Simulation summary

crystal  space group  case  functional  remark  result
free-standing porous h-BN monolayer (one six-atom ring missing, 6 edge atoms capped with one H each) interacting with a single O2 molecule  -  physically adsorbed  RPBE-D3(0) on r2SCAN+rVV10 geometries  the molecule can also react with the sheet  total spin magnetic moment 2 μ_B
second reaction intermediate for cleavage of the Si–N bond in Si(NH2)2F-NHSiH3 (silicon nitride cluster model) by HF2⁻ in aqueous solution  -  no further explicit waters, etchant at 1 mol/L, associative path; at this point: adduct  B3LYP-D4/C-PCM  -  interatomic distance r(Si-N) for the bond to the departing group 1.865 Å
cubic Y2O3  Ia-3  N on O's site, charge +3, spin 1, about C1 symmetry, nucleus: N with 1 O at 1.26 Å and 3 Y at 2.45 to 2.72 Å, part of the defect and with the most spin  HSE  this charge is never the stable one  isotropic ¹⁴N hfcc 20.7 MHz; ¹⁴N dipolar HFCC A_dip (A∥ = A_iso + 2A_dip) -18.3 MHz; ¹⁴N NQCC 1.99 MHz; quadrupolar asymmetry parameter ηQ 0.04; ∫(ρ↑ − ρ↓) dV over the atom's Voronoi cell 1.305 electrons; site-projected net spin of s character (PAW sphere) 0.030 electrons
a shorted capacitor of tetragonal (P4mm) PbTiO3 (001) between IrO2-ended SrIrO3(001) electrodes  -  17 cation planes thick, ending in PbO, cubic perovskite SrIrO3 strained to fit the film, abrupt single-domain model  LDA on r2SCAN+rVV10 geometries  not checked against measurements; a band edge is near the Fermi level in r2SCAN+rVV10, so carriers may spill into the film  electric field in the film perpendicular to the interfaces (positive in the polarisation direction) -2.9 MV/cm
gaseous CHClI⁺  -  singlet, cation of: chloroiodomethyl radical  ωB97X-D3(BJ)  -  C Hirshfeld charge 0.10 e; H Hirshfeld charge 0.13 e; Cl Hirshfeld charge 0.29 e; I Hirshfeld charge 0.48 e
cubic trimolybdenum silicide (Mo3Si)  Pm-3n, No. 223  Si on Mo's site paired with one Mo vacancy  r²SCAN  not checked against measurements  migration activation volume 1.8 Å3; Vineyard attempt frequency 4.5 THz; imaginary mode frequency at the transition state (absolute value) 1.6 THz
elementary step SiF2* → SiF* + F* on the Si-terminated (011) surface of PtSi (axes b < a < c)  -  -  rev-vdW-DF2  this method missed its lab check  activation energy from the adsorbed reactant 0.69 eV; Ea,app (from the gas-phase reactant) -1.22 eV
Hf0.5Zr0.5O2:Fe (Pca2₁, 6.25% cation-site substitution, 1.56% of O sites vacant for charge balance)  -  fully relaxed Hf15Zr15Fe2O63 supercell, one special quasi-random structure  r²SCAN  not checked against measurements  average high-frequency dielectric constant ε∞ 4.95
amorphous In-Ga-Zn oxide (In:Ga:Zn = 1:1:2)  -  O atom (bonded to 2 In, 1 Ga and 1 Zn at 1.99 to 2.20 Å), defect-free, quenched sample 6  r2SCAN with semicore states  such values missed their lab check; a learned potential made the glass  ¹⁷O quadrupole coupling constant (C_Q) -2.73 MHz
Hf0.5Zr0.5O2:Y (Pca2₁, 6.25% cation-site substitution, 1.56% of O sites vacant for charge balance)  -  (111)-oriented film at -1% biaxial strain, single Hf15Zr15Y2O63 special quasirandom structure  r2SCAN+rVV10  -  O effective coordination number 3.4; d_mean(O), bond length 2.134 Å
argon–osmium neutral-atom pair in isolation  -  lowest-lying state found, unrestricted orbitals  scalar-relativistic r2SCAN  -  ⟨S²⟩(R = 0.7 Å) 0.00; ⟨S²⟩(R = 0.8 Å) 0.00; ⟨S²⟩(R = 0.9 Å) 2.01; ⟨S²⟩(R = 1 Å) 2.01; ⟨S²⟩(R = 1.1 Å) 2.01; ⟨S²⟩(R = 1.2 Å) 2.01
hydrogen transfer from adsorbed C2H5 to the N-terminated ε-TaN(10-11) surface to form adsorbed CH3CH  -  -  rev-vdW-DF2  this method missed its lab check  activation energy from the adsorbed reactant 0.80 eV
hexagonal LaRh3B2  P6/mmm, No. 191  at the r2SCAN equilibrium geometry  LAK  -  ρλ along the a axis at constant λ 22.5 ×10⁻¹⁶ Ω m²; ρλ along the c axis at constant λ 5.30 ×10⁻¹⁶ Ω m²; resistivity-mean free path product ρλ in the constant-λ approximation (from the orientationally averaged conductivity) 10.8 ×10⁻¹⁶ Ω m²
dissociative attachment process e + NHBr2 → Br⁻ + NHBr in the gas phase  -  -  ωB97M-V//ωB97X-D3(BJ)  not checked against measurements  thermochemical threshold Eth(0 K) -1.65 eV
the gas-phase ligand exchange MoF6 + SiH3N(CH3)2 → Mo(N(CH3)2)F5 + SiH3F  -  -  transition-state theory with Eckart tunneling on r2SCAN-D4//ωB97X-D3(BJ)  not checked against measurements; overstated, as the saddle lies below the reactants  log10 k at 100 °C (high-pressure limit, k in cm³ molecule⁻¹ s⁻¹) -16.4; log10 k at 200 °C (high-pressure limit, k in cm³ molecule⁻¹ s⁻¹) -16.3; log10 k at 300 °C (high-pressure limit, k in cm³ molecule⁻¹ s⁻¹) -16.2; log10 k at 400 °C (high-pressure limit, k in cm³ molecule⁻¹ s⁻¹) -16.2
α-quartz silicon(IV) oxide  -  N-on-O substitution next to a Mg-on-Si substitution, charge +1, spin 1, about C1 symmetry, nucleus: N with 1 O at 1.25 Å and 1 Si at 1.93 Å, part of the defect and with the most spin  DD-PBE0 on HSE06 geometries  -  isotropic ¹⁴N hfcc 57.4 MHz; ¹⁴N dipolar HFCC A_dip (A∥ = A_iso + 2A_dip) -20.3 MHz; ¹⁴N NQCC 2.69 MHz; ∫(ρ↑ − ρ↓) dV over the atom's Voronoi cell 1.423 electrons